First-principles data

We ran SevenNet-l3i5 (machine-learned potential) on SrZrSi2O7 (C2, monoclinic) and found that its bulk modulus B0 is 131 GPa.